Simulation summary

compound	symmetry	case	functional	lowest zone-center optical phonon frequency (negative if imaginary) [cm⁻¹]
orthorhombic Y2TaAs3O	Immm, #71	-	HSE06	-84.35
CSe2	P42/mnm	at 6 GPa	rVV10	62.13
Ru2NiPdSi2	P4/mmm	-	SevenNet-l3i5 (machine-learned potential)	61.16
WMo2S2Se4	Cm	-	PET-OMAD-S+D3(BJ) (machine-learned potential)	98.02
monoclinic Fe3Pd2Pt4Ni3	P2/m, #10	-	PET-OMat-S (machine-learned potential)	71.03
monoclinic CuCo4Ni3	C2/m, #12	-	SevenNet-l3i5 (machine-learned potential)	102.0
orthorhombic Li9BiSb2	Immm, #71	-0.75% biaxial strain in the (001) plane	PBEsol	45.46
hexagonal CaCo3CuB	P6/mmm, #191	-	SevenNet-0 (machine-learned potential)	94.24
rhombohedral La3In3ZrTe8	R-3m, #166	-	PET-OMAD-S (machine-learned potential)	17.81
orthorhombic Mg3YLu2Pd2Au	Amm2, #38	-	PET-OMat-S (machine-learned potential)	53.47
Ag2CuSn	P4/mmm	-	PBEsol	72.52
trigonal CoNi4Al5	P3m1, #156	-	MACE-MPA-0 (machine-learned potential)	45.88
Na3Sr3Sb2Bi	P-62m	-	PBEsol	64.05
orthorhombic Fe2Co3PtNi2	Cmmm, #65	-	PBEsol	125.9
cubic Zn3CuO	Pm-3m, #221	-	BEEF-vdW	-142.6
orthorhombic TaV2Ni6Mg3	Cmmm, #65	-	PBEsol	115.9
Pt4PdFe7	P-1	-	EAM (force field)	68.13
cubic CsPbCl3	-	-2% biaxial strain in the (001) plane	MACE-MPA-0 (machine-learned potential)	13.96
tetragonal VNi2Al	P4/mmm, #123	+1% biaxial strain in the (001) plane	r²SCAN	170.1
rhombohedral Mg3Pt2Sn2	R-3m, #166	-	PBEsol	49.24
tetragonal Sc2Ir11AuIn2	I4/mmm, #139	-	PET-OMat-S (machine-learned potential)	67.51
tetragonal Ir4Pt5	I4/mmm, #139	-	PET-OMat-S (machine-learned potential)	93.51
hexagonal Nb2RuCu3	P63/mmc, #194	-	PET-OMat-S (machine-learned potential)	72.59
cubic NbV4Co	F-43m, #216	-	PET-OMat-S (machine-learned potential)	123.0